Computed values

According to ωB97M-V//r²SCAN+rVV10 with a CCSD(T) cluster correction, the etch step (*O)3Si(OH) + HCl(g) + H2O(g) → (*O)3SiCl + H2O(g) + H2O(g) (HCl replacing OH, with H2O as the proton's relay) on amorphous SiO2 surface with 4.1 OH nm⁻² (Si site with initial Si–O bond lengths of 1.59, 1.61, 1.64 and 1.65 Å, cell area 1.45 nm²) (remark: not checked against measurements; a proton is already shared or passed in the adsorbed state; one patch of a glass that a learned potential made; one site of one small amorphous model; the surface is metastable, as it has a lower form) has a coadsorption energy of the two molecules before reaction (negative = bound) of -0.92 eV.